Relaxed structures from a DFT study of C on Si's site near the interface of SiO2 on the polar faces of 4H-SiC (model 3)

They can include metastable forms and reference structures, such as a clean host or a free molecule. Learned potentials proposed many of the starting structures, and made any amorphous part.

A periodic cell (C92H8O62Si118, charge +2), relaxed in r2SCAN:
280
Lattice="11.0972 0 0 -0.4268 11.089 0 -0.2774 0.1456 26.3739" pbc="T T T"
C 4.124 4.498 0.601
C 3.269 7.467 0.611
C 0.03 0.052 0.739
C 8.025 0.799 0.672
C 5.003 1.555 0.74
C 1.963 2.163 0.738
C 7.144 3.769 0.67
C 1.161 5.213 0.735
C 6.308 6.714 0.747
C 5.498 9.654 0.681
C 10.166 3.02 0.768
C 9.298 5.968 0.777
C 0.329 8.172 0.771
C 8.501 8.985 0.8
C 2.413 10.415 0.822
Si 9.764 1.272 1.275
Si 6.729 2.044 1.308
Si 3.687 2.798 1.28
Si 8.855 4.248 1.316
Si 5.853 4.987 1.291
Si 2.862 5.704 1.297
Si 8.021 7.207 1.326
Si 5.002 7.942 1.297
Si 4.183 10.9 1.286
Si 0.763 3.517 1.387
Si -0.109 6.455 1.35
Si 2.019 8.643 1.37
Si 10.216 9.443 1.391
Si 7.164 10.194 1.362
Si 1.6 0.534 1.624
C 9.748 1.3 3.198
C 6.699 2.037 3.197
C 3.577 2.896 3.236
C 8.891 4.232 3.209
C 5.872 4.982 3.183
C 2.841 5.541 3.25
C -0.096 6.458 3.234
C 8.016 7.216 3.215
C 4.983 7.922 3.193
C 7.16 10.167 3.234
C 4.15 10.917 3.198
C 0.949 3.546 3.292
C 2.043 8.632 3.251
C 10.174 9.423 3.269
C 1.609 0.524 3.406
Si 6.289 0.309 3.842
Si 8.431 2.519 3.834
Si 5.398 3.288 3.824
C 2.454 4.001 3.827
Si 7.589 5.476 3.83
Si 4.564 6.173 3.835
Si 6.711 8.426 3.841
Si 3.311 1.089 3.891
Si 0.35 1.812 3.915
Si 10.611 4.742 3.862
Si 1.61 6.891 3.873
Si 9.72 7.695 3.87
Si 3.732 9.173 3.855
Si 0.763 9.864 3.943
Si 8.881 10.661 3.868
C 2.463 3.998 5.53
C 6.299 0.293 5.733
C 8.438 2.511 5.728
C 5.446 3.26 5.712
C 10.576 4.741 5.744
C 7.583 5.474 5.724
C 4.595 6.213 5.722
C 6.722 8.425 5.733
C 3.739 9.17 5.747
C 3.324 1.04 5.767
C 0.324 1.78 5.782
C 1.608 6.948 5.755
C 9.72 7.692 5.759
C 0.761 9.894 5.812
C 8.87 10.645 5.757
Si 6.725 2.02 6.343
Si 3.732 2.78 6.314
Si 0.778 3.514 6.332
Si 5.872 4.982 6.348
Si 2.889 5.701 6.319
Si 1.613 0.545 6.407
Si 9.716 1.281 6.378
Si 8.869 4.241 6.35
Si -0.092 6.463 6.388
Si 8.01 7.198 6.364
Si 5.016 7.931 6.364
Si 2.044 8.662 6.406
Si 10.145 9.41 6.411
Si 7.157 10.145 6.365
Si 4.171 10.889 6.376
C 6.72 2.019 8.221
C 3.722 2.783 8.21
C 0.777 3.516 8.235
C 8.875 4.248 8.229
C 5.866 4.985 8.229
C 2.88 5.708 8.225
C 8.015 7.202 8.246
C 1.605 0.55 8.294
C 9.717 1.278 8.251
C -0.09 6.474 8.273
C 5.01 7.93 8.251
C 2.035 8.67 8.291
C 10.144 9.417 8.299
C 7.156 10.138 8.251
C 4.161 10.89 8.255
Si 7.161 3.749 8.832
Si 10.991 0.053 8.934
Si 8.009 0.778 8.861
Si 4.999 1.537 8.854
Si 2.044 2.28 8.908
Si 10.158 3.002 8.86
Si 4.154 4.484 8.874
Si 1.187 5.234 8.901
Si 9.303 5.977 8.883
Si 6.311 6.709 8.869
Si 3.308 7.425 8.907
Si 0.333 8.192 8.948
Si 8.445 8.912 8.924
Si 5.445 9.653 8.883
Si 2.46 10.396 8.917
C 8 0.769 10.73
C 4.987 1.539 10.739
C 10.152 2.993 10.74
C 7.161 3.754 10.691
C 6.317 6.715 10.743
C 10.981 0.064 10.839
C 2.043 2.289 10.815
C 4.143 4.489 10.768
C 1.176 5.241 10.8
C 9.317 5.984 10.764
C 3.295 7.428 10.818
C 8.454 8.904 10.834
C 5.439 9.649 10.764
C 2.453 10.405 10.806
C 0.334 8.21 10.863
Si 6.714 2.026 11.284
Si 8.876 4.249 11.312
Si 5.869 4.989 11.309
Si 1.602 0.563 11.445
Si 9.662 1.296 11.432
Si 0.737 3.52 11.415
Si 8.018 7.161 11.447
Si 5.016 7.92 11.395
Si 7.147 10.139 11.396
Si 4.166 10.896 11.394
Si 3.755 2.784 11.47
Si 2.868 5.703 11.479
Si -0.089 6.48 11.472
Si 2.047 8.698 11.497
Si 10.144 9.439 11.527
C 6.714 1.998 13.09
C 8.906 4.252 13.129
C 5.856 4.988 13.121
C 1.605 0.593 13.322
C 0.708 3.521 13.289
C 5.026 7.881 13.263
C 7.138 10.11 13.264
C 4.19 10.887 13.271
C 9.611 1.301 13.351
C 3.792 2.784 13.443
C 2.864 5.678 13.431
C -0.061 6.489 13.388
C 8.029 7.109 13.368
C 2.082 8.726 13.423
C 10.155 9.463 13.482
Si 6.319 0.337 13.784
Si 3.358 1.029 13.927
Si 0.236 1.802 13.853
Si 8.275 2.661 13.87
Si 5.644 3.305 13.898
Si 10.508 4.763 13.901
Si 7.532 5.267 13.893
Si 4.629 6.142 13.876
Si 6.734 8.354 13.858
Si 1.653 7.004 14.048
Si 9.714 7.688 14.031
Si 3.852 9.167 13.972
Si 8.773 10.665 14.013
Si 2.385 3.92 14.052
Si 0.807 9.999 14.08
C 7.158 3.735 15.113
O 6.449 0.565 15.393
O 3.425 0.846 15.544
O 0.085 1.877 15.46
O 10.184 4.818 15.519
O 4.854 5.934 15.479
H 9.701 7.655 15.512
O 6.694 8.249 15.478
O 4.225 9.154 15.595
O 8.451 10.68 15.639
O 2.047 3.639 15.674
O 1.793 7.216 15.673
O 1.018 10.25 15.716
H 7.163 3.728 16.199
Si 1.011 2.653 16.535
Si 5.539 8.746 16.508
Si 7.105 11.108 16.47
Si 2.405 0.17 16.609
Si 10.496 4.887 17.111
Si 4.7 6.039 17.083
Si 1.862 6.76 17.234
O 1.706 1.45 17.34
O 6.291 9.954 17.284
O 7.911 1.207 17.471
O 0.004 3.441 17.52
O 0.566 5.898 17.463
O 3.162 5.851 17.479
O 5.186 7.533 17.51
O 5.511 4.861 17.803
O 2.731 10.528 17.818
O 9.309 5.49 18.033
O 1.836 7.845 18.428
Si 7.605 1.67 18.971
O 7.037 3.179 19.012
Si 5.723 4.099 19.215
O 10.511 7.64 19.427
Si 2.585 10.527 19.437
Si 9.62 6.268 19.455
O 4.464 3.17 19.63
O 6.54 0.674 19.696
Si 0.91 8.216 19.723
O 9.001 1.619 19.789
O 1.158 9.826 19.837
O 3.834 9.61 19.93
O 8.174 6.678 20.025
O 3.069 0.934 20.069
O 5.978 5.214 20.354
O 10.418 5.166 20.357
O 5.872 7.867 20.52
Si 3.852 2.176 20.766
Si 6.766 6.552 20.796
Si 4.776 8.933 21.055
O 1.359 7.619 21.176
Si 6.284 0.596 21.308
Si 9.053 1.7 21.395
O 5.036 1.546 21.679
O 2.925 3.042 21.764
Si 10.355 4.495 21.824
O 5.581 10.157 21.772
O 9.403 3.196 21.853
O 10.137 0.673 22.009
O 7.613 1.222 21.998
O 2.801 5.695 22.106
O 3.813 8.133 22.074
Si 2.468 7.271 22.3
O 7.102 6.392 22.381
O 0.692 4.138 22.453
Si 2.294 4.247 22.621
O 9.653 5.577 22.781
O 8.729 9.64 23.251
Si 8.261 6.005 23.424
Si 9.495 11.058 23.433
O 2.01 7.579 23.873
O -0.129 11.01 24.113
O 2.7 4.182 24.215
O 8.659 7.282 24.321
Si 8.048 8.743 24.411
O 9.04 0.821 24.484
O 7.779 4.921 24.501
O 6.441 8.627 24.532
O 5.281 4.122 24.615
O 7.155 2.435 24.661
O 3.939 9.109 24.719
O 5.946 11.115 24.68
O 4.09 6.4 24.772
Si 3.163 7.712 25.049
Si 3.915 4.814 25.096
Si 7.593 0.995 25.181
Si 6.769 3.883 25.181
Si 5.372 9.681 25.189
Si 0.803 0.387 25.554
O 1.384 1.962 25.725
O 8.537 9.442 25.786
O 1.758 10.583 25.794
H 4.694 1.722 26.013
H 9.98 3.209 26.046
H 0.84 5.334 26.01
H 6.047 6.862 26.026
H 0.05 8.329 26.047
H 9.047 6.129 26.061

A periodic cell (C92H8O62Si118, charge +2), relaxed in r2SCAN:
280
Lattice="11.0972 0 0 -0.4268 11.089 0 -0.2774 0.1456 26.3739" pbc="T T T"
C 4.135 4.498 0.567
C 3.273 7.474 0.584
C 0.035 0.053 0.731
C 8.031 0.797 0.664
C 5.021 1.536 0.707
C 1.96 2.178 0.709
C 10.144 3.017 0.734
C 7.146 3.768 0.66
C 1.149 5.227 0.701
C 6.312 6.715 0.74
C 5.5 9.651 0.672
C 9.296 5.971 0.773
C 0.33 8.175 0.768
C 8.503 8.988 0.799
C 2.412 10.403 0.827
Si 3.699 2.773 1.163
Si 2.865 5.719 1.182
Si 9.773 1.264 1.257
Si 6.739 2.038 1.292
Si 0.754 3.506 1.274
Si 8.857 4.25 1.302
Si 5.866 4.987 1.272
Si -0.113 6.465 1.337
Si 8.028 7.211 1.32
Si 5.009 7.94 1.283
Si 4.182 10.886 1.268
Si 2.024 8.646 1.356
Si 10.222 9.447 1.382
Si 7.169 10.19 1.353
Si 1.62 0.532 1.594
C 9.754 1.309 3.186
C 6.691 2.042 3.186
C 3.56 2.926 3.175
C 0.986 3.563 3.236
C 8.904 4.232 3.2
C 5.883 4.984 3.171
C 2.83 5.482 3.197
C -0.103 6.464 3.228
C 8.016 7.219 3.211
C 4.975 7.914 3.182
C 2.045 8.609 3.245
C 7.157 10.171 3.228
C 4.145 10.924 3.187
C 2.462 3.995 3.346
C 10.174 9.425 3.264
C 1.611 0.518 3.39
Si 6.289 0.309 3.835
Si 8.436 2.521 3.823
Si 5.4 3.299 3.803
Si 10.627 4.75 3.843
Si 7.605 5.479 3.822
Si 4.574 6.157 3.813
Si 6.713 8.424 3.834
Si 3.729 9.169 3.847
Si 3.299 1.086 3.872
Si 0.368 1.804 3.889
Si 1.598 6.876 3.857
Si 9.719 7.702 3.864
Si 0.765 9.854 3.931
Si 8.886 10.662 3.859
C 6.298 0.295 5.727
C 8.434 2.513 5.72
C 5.435 3.259 5.705
C 10.577 4.736 5.74
C 7.578 5.475 5.718
C 4.58 6.211 5.713
C 6.719 8.425 5.727
C 3.737 9.173 5.741
C 3.325 1.049 5.759
C 0.322 1.789 5.771
C 1.613 6.942 5.753
C 9.721 7.692 5.756
C 0.761 9.898 5.804
C 8.87 10.646 5.75
C 2.456 3.995 6.044
Si 6.726 2.017 6.338
Si 8.857 4.242 6.345
Si 5.868 4.985 6.343
Si 1.608 0.549 6.402
Si 9.705 1.28 6.37
Si 3.772 2.742 6.381
Si 0.711 3.499 6.4
Si 2.897 5.759 6.395
Si -0.098 6.465 6.387
Si 8.007 7.201 6.361
Si 5.015 7.941 6.36
Si 2.042 8.673 6.403
Si 10.142 9.413 6.407
Si 7.155 10.147 6.359
Si 4.175 10.89 6.372
C 9.716 1.279 8.247
C 6.722 2.019 8.219
C 8.871 4.25 8.226
C 5.862 4.986 8.226
C 8.013 7.202 8.242
C 5.01 7.932 8.248
C 7.157 10.139 8.246
C 1.604 0.554 8.291
C 3.735 2.771 8.279
C 0.758 3.512 8.302
C 2.885 5.73 8.295
C -0.09 6.474 8.274
C 2.035 8.676 8.29
C 10.144 9.419 8.294
C 4.162 10.89 8.254
Si 7.155 3.752 8.83
Si 10.986 0.054 8.932
Si 8.007 0.777 8.858
Si 5.02 1.521 8.875
Si 2.037 2.273 8.933
Si 10.123 2.997 8.879
Si 4.162 4.494 8.899
Si 1.175 5.247 8.928
Si 9.296 5.982 8.881
Si 6.31 6.715 8.867
Si 3.312 7.459 8.933
Si 0.328 8.199 8.949
Si 8.442 8.915 8.92
Si 5.447 9.655 8.881
Si 2.457 10.402 8.918
C 8 0.77 10.727
C 7.158 3.757 10.69
C 6.315 6.716 10.742
C 10.98 0.065 10.838
C 4.993 1.535 10.757
C 2.041 2.289 10.833
C 10.144 2.993 10.755
C 4.144 4.492 10.787
C 1.173 5.245 10.819
C 9.315 5.987 10.764
C 3.296 7.438 10.836
C 8.452 8.907 10.83
C 5.44 9.65 10.763
C 2.451 10.408 10.808
C 0.333 8.211 10.865
Si 6.726 2.025 11.285
Si 8.872 4.255 11.311
Si 5.876 4.99 11.312
Si 1.602 0.557 11.449
Si 9.663 1.289 11.434
Si 0.735 3.52 11.424
Si 8.02 7.164 11.441
Si 5.025 7.921 11.399
Si 7.152 10.139 11.393
Si 4.167 10.887 11.399
Si 3.76 2.781 11.479
Si 2.871 5.707 11.489
Si -0.091 6.484 11.476
Si 2.045 8.701 11.503
Si 10.145 9.438 11.524
C 6.711 2.002 13.093
C 8.906 4.252 13.129
C 5.856 4.991 13.124
C 1.603 0.593 13.325
C 0.706 3.522 13.295
C 5.026 7.885 13.266
C 7.137 10.114 13.262
C 4.188 10.887 13.275
C 9.61 1.301 13.353
C 2.863 5.681 13.438
C -0.066 6.492 13.39
C 8.026 7.112 13.365
C 2.078 8.728 13.429
C 3.791 2.786 13.451
C 10.152 9.464 13.481
Si 6.321 0.336 13.781
Si 3.358 1.027 13.928
Si 0.237 1.8 13.854
Si 8.285 2.656 13.863
Si 5.645 3.306 13.89
Si 10.51 4.765 13.901
Si 7.535 5.275 13.887
Si 4.631 6.145 13.877
Si 6.737 8.359 13.856
Si 1.651 7.005 14.048
Si 9.714 7.69 14.03
Si 3.853 9.167 13.975
Si 8.775 10.663 14.009
Si 2.384 3.92 14.056
Si 0.805 9.998 14.081
C 7.181 3.738 15.109
O 6.451 0.568 15.391
O 3.423 0.847 15.545
O 0.085 1.873 15.462
O 10.188 4.822 15.52
O 4.861 5.939 15.48
H 9.694 7.658 15.511
O 6.698 8.255 15.477
O 4.226 9.153 15.599
O 8.454 10.681 15.636
O 2.045 3.639 15.679
O 1.786 7.211 15.675
O 1.014 10.25 15.718
H 7.181 3.728 16.195
Si 1.009 2.65 16.537
Si 5.543 8.751 16.508
Si 7.109 11.111 16.466
Si 2.402 0.169 16.608
Si 10.499 4.886 17.111
Si 4.707 6.044 17.083
Si 1.864 6.756 17.234
O 1.704 1.448 17.343
O 6.294 9.959 17.284
O 7.915 1.212 17.465
O -0.003 3.435 17.52
O 0.576 5.885 17.475
O 3.17 5.857 17.482
O 5.196 7.536 17.512
O 5.52 4.864 17.799
O 2.733 10.526 17.814
O 9.31 5.495 18.027
O 1.835 7.849 18.421
Si 7.612 1.673 18.965
O 7.045 3.183 19.012
Si 5.73 4.101 19.209
Si 9.623 6.271 19.448
O 10.508 7.647 19.419
Si 2.59 10.525 19.431
O 4.471 3.169 19.619
O 6.547 0.677 19.691
Si 0.908 8.22 19.714
O 9.008 1.621 19.783
O 1.163 9.828 19.835
O 3.842 9.609 19.921
O 8.179 6.675 20.026
O 3.077 0.932 20.064
O 10.426 5.169 20.347
O 5.978 5.215 20.352
O 5.881 7.868 20.524
Si 3.86 2.175 20.755
Si 6.771 6.549 20.796
Si 4.782 8.936 21.049
O 1.355 7.616 21.164
Si 6.291 0.6 21.303
Si 9.059 1.702 21.389
O 5.043 1.551 21.673
O 2.931 3.043 21.75
O 9.411 3.199 21.846
Si 10.363 4.499 21.813
O 5.584 10.161 21.767
O 10.141 0.672 22.001
O 7.619 1.227 21.993
O 2.808 5.698 22.09
O 3.812 8.138 22.064
Si 2.469 7.273 22.282
O 0.7 4.141 22.443
O 7.108 6.382 22.381
Si 2.301 4.25 22.602
O 9.668 5.585 22.771
O 8.718 9.642 23.24
Si 8.275 6.004 23.418
Si 9.497 11.053 23.423
O 2.01 7.582 23.856
O -0.13 10.983 24.101
O 2.718 4.189 24.196
O 8.666 7.283 24.316
Si 8.05 8.743 24.405
O 9.048 0.826 24.473
O 7.813 4.911 24.497
O 6.442 8.617 24.526
O 5.308 4.145 24.587
O 7.152 2.429 24.657
O 4.101 6.419 24.747
O 3.945 9.123 24.698
O 5.957 11.111 24.671
Si 3.167 7.73 25.02
Si 3.938 4.832 25.055
Si 7.603 0.99 25.174
Si 6.787 3.884 25.169
Si 5.38 9.68 25.18
Si 0.815 0.371 25.535
O 1.355 1.951 25.678
O 8.535 9.447 25.779
O 1.742 10.536 25.781
H 4.731 1.683 25.978
H 9.932 3.197 26.009
H 0.795 5.381 25.976
H 6.056 6.867 26.018
H 0.05 8.334 26.043
H 9.046 6.136 26.057

A periodic cell (C92H8O62Si118, charge +1, net moment 1 μB), relaxed in HSE06:
280
Lattice="11.0972 0 0 -0.4268 11.089 0 -0.2774 0.1456 26.3739" pbc="T T T"
C 4.115 4.519 0.625
C 3.279 7.53 0.561
C 8.03 0.828 0.697
C 7.147 3.79 0.701
C 5.502 9.689 0.687
C 0.034 0.073 0.767
C 4.995 1.588 0.791
C 1.951 2.193 0.777
C 10.178 3.044 0.823
C 1.163 5.231 0.78
C 9.299 5.986 0.804
C 6.308 6.734 0.771
C 0.332 8.187 0.802
C 8.507 9.001 0.823
C 2.409 10.438 0.843
Si 2.876 5.79 1.232
Si 9.776 1.287 1.299
Si 6.728 2.065 1.339
Si 3.655 2.812 1.304
Si 8.866 4.264 1.348
Si 5.85 5.002 1.311
Si 5.011 7.976 1.295
Si 4.178 10.92 1.298
Si 0.793 3.517 1.424
Si -0.103 6.469 1.376
Si 8.028 7.223 1.353
Si 2.03 8.681 1.365
Si 10.223 9.459 1.414
Si 7.175 10.213 1.372
Si 1.617 0.551 1.637
C 2.949 5.967 3.092
C 9.73 1.302 3.22
C 6.684 2.057 3.227
C 8.904 4.239 3.242
C 5.864 4.988 3.202
C 8.015 7.223 3.238
C 5.022 7.984 3.194
C 7.166 10.19 3.246
C 4.157 10.927 3.212
C 3.519 2.899 3.303
C -0.091 6.458 3.259
C 2.038 8.694 3.256
C 10.17 9.428 3.292
C 1.6 0.536 3.428
C 0.975 3.521 3.362
Si 4.62 6.247 3.829
Si 6.295 0.318 3.863
Si 3.307 1.028 3.933
Si 8.425 2.528 3.86
Si 5.384 3.298 3.872
Si 10.624 4.744 3.913
Si 7.596 5.479 3.85
Si 1.597 6.971 3.869
Si 9.721 7.696 3.888
Si 6.732 8.453 3.852
Si 3.738 9.186 3.868
Si 8.879 10.659 3.887
Si 0.312 1.759 3.954
C 2.345 3.58 4.011
Si 0.754 9.879 3.955
C 2.43 3.881 5.51
C 6.296 0.288 5.749
C 8.433 2.507 5.748
C 5.443 3.253 5.743
C 7.576 5.47 5.739
C 4.586 6.199 5.711
C 1.604 6.932 5.747
C 6.716 8.42 5.741
C 3.323 1.015 5.791
C 0.306 1.759 5.806
C 10.568 4.736 5.779
C 9.717 7.687 5.772
C 3.736 9.16 5.756
C 0.757 9.884 5.822
C 8.862 10.636 5.771
Si 2.881 5.689 6.293
Si 1.604 0.529 6.431
Si 9.696 1.267 6.4
Si 6.724 2.012 6.364
Si 3.751 2.742 6.354
Si 0.732 3.491 6.373
Si 8.854 4.238 6.371
Si 5.868 4.98 6.361
Si -0.101 6.462 6.402
Si 8.005 7.195 6.374
Si 5.01 7.925 6.371
Si 2.041 8.654 6.414
Si 10.137 9.404 6.423
Si 7.15 10.138 6.379
Si 4.175 10.872 6.396
C 6.716 2.007 8.234
C 3.718 2.764 8.226
C 8.869 4.238 8.24
C 5.861 4.976 8.233
C 2.872 5.678 8.198
C 8.011 7.193 8.25
C 5.006 7.916 8.25
C 1.6 0.535 8.306
C 9.71 1.266 8.263
C 0.77 3.498 8.251
C -0.092 6.465 8.278
C 2.032 8.655 8.292
C 10.141 9.407 8.304
C 7.152 10.126 8.258
C 4.159 10.875 8.265
Si 7.153 3.741 8.838
Si 8.002 0.767 8.869
Si 4.998 1.523 8.865
Si 2.036 2.266 8.919
Si 10.143 2.99 8.87
Si 4.149 4.473 8.873
Si 1.177 5.223 8.899
Si 9.296 5.97 8.884
Si 6.307 6.701 8.869
Si 3.301 7.41 8.896
Si 8.44 8.903 8.927
Si 5.441 9.641 8.888
Si 2.456 10.382 8.922
Si 10.555 11.131 8.941
Si 0.326 8.184 8.951
C 7.997 0.756 10.731
C 4.985 1.525 10.742
C 10.148 2.981 10.742
C 7.158 3.743 10.691
C 6.316 6.704 10.737
C 2.041 2.277 10.817
C 4.139 4.477 10.76
C 1.175 5.229 10.793
C 9.316 5.973 10.76
C 3.293 7.41 10.806
C 8.452 8.893 10.831
C 5.437 9.635 10.763
C 2.451 10.391 10.806
C 10.55 11.142 10.84
C 0.333 8.199 10.86
Si 6.715 2.01 11.274
Si 8.878 4.236 11.303
Si 5.869 4.974 11.294
Si 1.602 0.547 11.436
Si 9.661 1.282 11.426
Si 0.736 3.506 11.404
Si 8.02 7.146 11.435
Si 5.017 7.903 11.38
Si 7.15 10.125 11.386
Si 4.167 10.88 11.386
Si 3.756 2.769 11.463
Si 2.868 5.687 11.467
Si -0.088 6.466 11.458
Si 2.047 8.681 11.485
Si 10.145 9.426 11.518
C 6.71 1.989 13.078
C 8.905 4.246 13.119
C 5.85 4.979 13.104
C 5.022 7.871 13.249
C 1.603 0.585 13.312
C 9.605 1.296 13.345
C 0.704 3.515 13.278
C 7.137 10.1 13.253
C 4.188 10.878 13.264
C 3.792 2.777 13.432
C 2.861 5.669 13.418
C -0.063 6.481 13.372
C 8.024 7.096 13.353
C 2.081 8.715 13.413
C 10.153 9.454 13.47
Si 6.322 0.326 13.765
Si 0.235 1.792 13.832
Si 8.276 2.649 13.845
Si 6.736 8.341 13.831
Si 3.358 1.02 13.908
Si 5.645 3.295 13.872
Si 10.509 4.755 13.882
Si 7.531 5.255 13.864
Si 4.628 6.13 13.852
Si 2.385 3.908 14.027
Si 1.649 6.991 14.025
Si 9.712 7.676 14.005
Si 3.855 9.154 13.952
Si 8.774 10.655 13.991
Si 0.808 9.989 14.06
C 7.156 3.724 15.084
O 6.455 0.554 15.376
O 0.085 1.872 15.44
O 3.422 0.844 15.527
O 10.2 4.829 15.509
O 4.851 5.923 15.459
H 9.695 7.644 15.486
O 6.703 8.238 15.452
O 4.233 9.136 15.576
O 8.456 10.67 15.621
O 2.047 3.631 15.653
O 1.776 7.198 15.656
O 1.022 10.244 15.7
H 7.159 3.719 16.168
Si 7.11 11.093 16.443
Si 1.011 2.65 16.505
Si 5.551 8.732 16.476
Si 2.4 0.171 16.584
Si 10.513 4.888 17.095
Si 4.706 6.035 17.056
Si 1.865 6.762 17.214
O 1.701 1.449 17.317
O 6.3 9.937 17.258
O 7.911 1.185 17.458
O 0.01 3.438 17.498
O 0.585 5.886 17.477
O 3.172 5.87 17.469
O 5.21 7.52 17.483
O 5.502 4.851 17.786
O 2.726 10.545 17.806
O 9.334 5.491 18.031
O 1.835 7.856 18.401
Si 7.606 1.659 18.949
O 7.038 3.168 18.987
Si 5.735 4.1 19.195
Si 9.636 6.285 19.441
O 10.525 7.656 19.415
Si 2.591 10.544 19.419
O 4.478 3.184 19.639
O 6.538 0.679 19.684
Si 0.925 8.227 19.702
O 8.999 1.599 19.773
O 1.171 9.835 19.825
O 3.842 9.631 19.916
O 8.189 6.711 19.994
O 3.072 0.949 20.059
O 6.014 5.223 20.32
O 10.414 5.203 20.379
O 5.885 7.876 20.497
Si 3.855 2.186 20.762
Si 6.787 6.566 20.767
Si 4.79 8.943 21.027
O 1.38 7.631 21.151
Si 6.288 0.604 21.292
Si 9.057 1.693 21.376
O 5.034 1.542 21.669
O 5.595 10.163 21.747
O 2.935 3.054 21.764
O 9.427 3.187 21.809
Si 10.359 4.496 21.826
O 10.129 0.674 22.015
O 7.611 1.239 21.977
O 3.832 8.133 22.037
O 2.801 5.705 22.099
O 7.127 6.398 22.348
Si 2.485 7.285 22.278
O 0.702 4.147 22.442
Si 2.301 4.259 22.62
O 9.641 5.528 22.821
O 8.773 9.658 23.284
Si 8.252 6.015 23.426
Si 9.51 11.088 23.457
O 2.043 7.615 23.845
O -0.118 11.079 24.132
O 2.706 4.201 24.211
O 8.672 7.298 24.297
Si 8.083 8.762 24.436
O 9.035 0.835 24.497
O 7.724 4.978 24.523
O 6.478 8.671 24.556
O 7.188 2.474 24.685
O 5.269 4.109 24.654
O 3.985 9.133 24.682
O 5.953 11.156 24.7
O 4.088 6.409 24.779
Si 3.191 7.753 25.025
Si 3.91 4.825 25.113
Si 7.601 1.028 25.209
Si 6.762 3.906 25.216
Si 5.394 9.716 25.2
Si 0.821 0.431 25.581
O 1.355 2.004 25.757
O 8.573 9.427 25.82
O 1.747 10.598 25.812
H 4.675 1.772 26.066
H 10.014 3.234 26.104
H 0.805 5.307 26.06
H 9.046 6.14 26.088
H 6.053 6.873 26.051
H 0.046 8.338 26.079
